Computed values

crystal; symmetry; system; functional; remark; result
RuIn₃; -; (100)-oriented film, thickness of about 10 Å, with substitution of the outermost In by Al; PBEsol; -; DOS near E_F (about ±0.2 eV) 0.484 states/eV per atom
Ta4CN3; P-6m2; (11-20) surface, 4.4 Å film; vdW-DF2; -; DOS near E_F (about ±0.2 eV) 1.023 states/eV per atom
Li₃NdBi₂; P3̄m1; -; PBEsol+SOC; -; "DOS near E_F (about ±0.2 eV) 0.790 states/eV per atom; largest atomic spin magnetic moment 3.090 μB; largest magnitude of the atomic orbital moment μ_L 2.156 μB"
TiMnRhCo; F-43m; (110) surface, 6.3 Å film; AM05; -; "DOS near E_F (about ±0.2 eV) 0.818 states/eV per atom; spin polarization around the Fermi energy 4.63 %; largest atomic spin magnetic moment 3.799 μB"
(1 0 0)-oriented LaAuAl surface; Imm2; t_film = 9.2 Å; PBEsol; -; DOS near E_F (about ±0.2 eV) 0.872 states/eV per atom
Ti3Ni2; P4/mmm; -; HSE06; -; DOS near E_F (about ±0.2 eV) 0.828 states/eV per atom
(0 0 1)-oriented La₃FeC₃ surface; Cmcm; t_film = 10.9 Å; r²SCAN; -; "DOS near E_F (about ±0.2 eV) 0.528 states/eV per atom; spin polarization around the Fermi energy 4.18 %; largest atomic spin magnetic moment 1.516 μB"
(1 1 0)-oriented HfMoSi₄ surface; P4/mmm; t_film = 9.1 Å; HSE06; -; DOS near E_F (about ±0.2 eV) 0.335 states/eV per atom
La₃PdSn₃Ge₂; P6̄2m; -; HSE06; -; DOS near E_F (about ±0.2 eV) 0.437 states/eV per atom
(1 0 0)-oriented MgLaZnIn₂ surface; I4̄m2; t_film = 6.7 Å; r2SCAN+rVV10; -; DOS near E_F (about ±0.2 eV) 0.618 states/eV per atom
(1 0 0)-oriented NpPd₂Ge₂ surface; I4/mmm; t_film = 4.1 Å; PBEsol; -; "DOS near E_F (about ±0.2 eV) 1.650 states/eV per atom; spin polarization around the Fermi energy 60.65 %"
BaGdO2; R-3m; -; MS1; -; "DOS near E_F (about ±0.2 eV) 0.300 states/eV per atom; average Fermi velocity 6.206 10⁵ m/s; spin polarization around the Fermi energy -10.11 %; largest atomic spin magnetic moment 6.837 μB"
ZrCuGa; P-6m2; (11-20) surface, 8.3 Å film; LDA; doubtful: the cells may differ in a second way, such as a distortion that only some of them made, so their differences needn't come from the stated change; DOS near E_F (about ±0.2 eV) 0.858 states/eV per atom
FeCo2Ni; R3m; (11-20) surface, 6.2 Å film; PBEsol; -; "DOS near E_F (about ±0.2 eV) 1.156 states/eV per atom; spin polarization around the Fermi energy -69.74 %; largest atomic spin magnetic moment 2.940 μB"
TaRu5Si4; P4/mmm; (101) surface, 8.6 Å film; PBEsol; doubtful; DOS near E_F (about ±0.2 eV) 0.509 states/eV per atom
Sc6Sn2O; Fm-3m; (111) surface, 20.5 Å film; PBEsol; -; DOS near E_F (about ±0.2 eV) 1.252 states/eV per atom
(101̄1)-oriented mu-Ta₆Ni₇ surface; -; t_film = 12.3 Å; r²SCAN; -; DOS near E_F (about ±0.2 eV) 0.980 states/eV per atom
(1 0 1)-oriented HfAgGe₂ surface; P4/nmm; t_film = 10.7 Å; PBEsol; -; DOS near E_F (about ±0.2 eV) 0.572 states/eV per atom
(0 1 0)-oriented TaVWSi₆ surface; Fmm2; t_film = 11.9 Å; r2SCAN+D3(BJ)-ATM; -; DOS near E_F (about ±0.2 eV) 0.476 states/eV per atom
(0 1 0)-oriented TaWSi surface; Ima2; t_film = 12.0 Å; vdW-DF-cx; -; DOS near E_F (about ±0.2 eV) 0.723 states/eV per atom
(0 1 0)-oriented ScNb₂B₄ surface; Immm; t_film = 5.0 Å; HSE06; -; DOS near E_F (about ±0.2 eV) 0.557 states/eV per atom
CrB-type NbB; Cmcm; -; SCAN+rVV10; -; "DOS near E_F (about ±0.2 eV) 0.235 states/eV per atom; average Fermi velocity 5.779 10⁵ m/s"
(1 0 0)-oriented Sc₂Pd₂Ga surface; Immm; t_film = 8.5 Å; PBEsol; -; DOS near E_F (about ±0.2 eV) 0.767 states/eV per atom
(0 1 0)-oriented MgZr₃Pt₂PdAl₂ surface; Amm2; t_film = 6.2 Å; PBEsol; doubtful; DOS near E_F (about ±0.2 eV) 1.085 states/eV per atom
Ba2RhNi; R3m; -; BEEF-vdW; -; "DOS near E_F (about ±0.2 eV) 0.462 states/eV per atom; average Fermi velocity 2.977 10⁵ m/s; spin polarization around the Fermi energy 28.94 %; largest atomic spin magnetic moment 0.049 μB"
SrAu₂Sn₂; P2₁/m; -; MS-PBEl; doubtful; DOS near E_F (about ±0.2 eV) 0.424 states/eV per atom
(112̄0)-oriented BaNi₂Ge surface; R3̄m; t_film = 8.2 Å; r²SCAN; doubtful; DOS near E_F (about ±0.2 eV) 0.785 states/eV per atom
(101̄0)-oriented Au₂In₆Sn surface; P3̄m1; t_film = 12.1 Å; HSE06; doubtful; DOS near E_F (about ±0.2 eV) 0.309 states/eV per atom
MgHf2C; R3m; (11-20) surface, 8.1 Å film; BEEF-vdW; -; DOS near E_F (about ±0.2 eV) 0.736 states/eV per atom
(1 1 1)-oriented Zr₆In₂N surface; Fm3̄m; t_film = 20.6 Å; PBEsol; -; DOS near E_F (about ±0.2 eV) 1.236 states/eV per atom
(0 1 0)-oriented PtPd₅GeSi₂ surface; Amm2; t_film = 16.7 Å; r²SCAN; -; DOS near E_F (about ±0.2 eV) 0.206 states/eV per atom
(0 1 0)-oriented ScHfAu₄ surface; C2/m; t_film = 3.5 Å; optB88-vdW; -; DOS near E_F (about ±0.2 eV) 0.848 states/eV per atom